DFT results

- the reactant complex of the gas-phase reaction HfI4 + SiCl(OSiH3)3 → HfClI3 + SiI(OSiH3)3, singlet; second reactant: a molecular model of a chloride; surface modeled: silica: r2SCAN-D4//ωB97X-D3(BJ) (remark: not checked against measurements) enthalpy relative to the separated reactants at 298 K -15.6 kJ/mol
- the aqueous conversion of [Sn(NH3)(H2O)5]²⁺ (distorted pentagonal pyramidal, singlet) to [Sn(NH3)(H2O)4]²⁺ (square pyramidal, singlet), balanced by liquid water: PBE0-D3(BJ)/SMD//B3LYP-D4 with no outer waters (remark: not checked against measurements) standard Gibbs energy change at 25 °C -6.2 kJ/mol
- adsorbed tungsten cluster of 6 atoms on clean monoclinic HfO<sub>2</sub>(-111), no reaction with the surface: HSE06+D3(BJ)//r2SCAN+rVV10 (remark: the same calculation in r2SCAN+rVV10 missed its lab check; the program warned about an electronic state) energy of the heaped or upright form less the flat-lying form -0.90 eV
- the reaction Al(C2H5)3* + Ti(N(CH3)2)2Cl2* → Al(C2H5)3Cl* + Ti(N(CH3)2)2Cl* on Al-terminated γ-TiAl(110): r2SCAN+rVV10//rev-vdW-DF2 (remark: the same calculation in rev-vdW-DF2 missed its lab check; close to its periodic image, so may depend on the cell's size; the slab's lower magnetic state isn't used; further bonds break past the saddle) energy barrier measured from the isolated adsorbed reactants 1.07 eV
- the gas-phase reaction Al(CH3CH(CH2)CH3)2(CH2CHCH2) → Al(CH3CH(CH2)CH3)(CH2CHCH2) + CH3CH(CH2)CH3: rev-vdW-DF2//PBE0-D3(BJ) (remark: not checked against measurements) ΔH<sub>r</sub>(T = 298 K) 289.5 kJ/mol
- wurtzite gallium(III) nitride [P6<sub>3</sub>mc, No. 186], palladium atom occupying a gallium lattice site (Pd<sub>Ga</sub>), spin-polarized, total moment 2 μB at charge state -1 and 1 μB at charge state -2: DD-r2SCAN (remark: such values missed their lab check) PL FWHM (0 K, hole capture, initial charge -2) 0.39 eV
- wet-etch step in which aqueous HF<sub>2</sub>⁻ breaks the Ge-Si bond of the SiGe cluster model Ge(SiH<sub>3</sub>)(OH)<sub>2</sub>-SiH<sub>3</sub>, 1 further explicit water, etchant at 1 mol/L, associative path: PBE0-D3(BJ)/SMD//B3LYP-D4 (remark: this method missed its lab check; with so few waters the separated reactants lie too high, so the etchant seems too reactive) reactant-complex free energy at 25 °C, referenced to the free reactants 11.5 kJ/mol, ΔG<sub>TS1</sub> relative to the sum of the isolated reactants (Ge–F bond making, T = 25 °C) 55.4 kJ/mol, ΔG(INT1, adduct) at 25 °C relative to separated reactants 40.6 kJ/mol, free energy of intermediate 2, with the bond cleaved and a new group on the centre, relative to the isolated reactants at 25 °C 119.7 kJ/mol, ΔG‡ of TS3 (step with 3 H transfers) with respect to the separated reactants at 25 °C 123.9 kJ/mol, Gibbs free energy of the product complex relative to the separated reactants at 25 °C -9.4 kJ/mol
- interstitial C near the interface of SiO<sub>2</sub> on the polar faces of 4H-SiC, 2.4 Å into the 4H-SiC from interface 2, the C face, (000-1), of 4H-SiC against SiO2, bonded to 2 C at charge +2, bonded to 2 C + 2 Si at charge -2, Fermi level at the VBM of 4H-SiC, against graphite: HISS (remark: one site in one model; not checked against measurements) E^f (q = +2) 0.44 eV, E^f (q = +1) 1.76 eV, E^f (q = 0) 3.40 eV, E^f (q = -1) 6.59 eV, E^f (q = -2) 10.27 eV